Calculated properties

According to DFT-r2SCAN, Hf at the Σ17 (410)[001] symmetric tilt grain boundary in fcc Cu (substituting for Cu 2.2 Å from the boundary plane, one solute atom per 0.79 nm²) (remark: this method missed its lab check) has a dopant or impurity segregation energy, bulk Cu substitutional site as zero (negative if trapped) of -0.23 eV.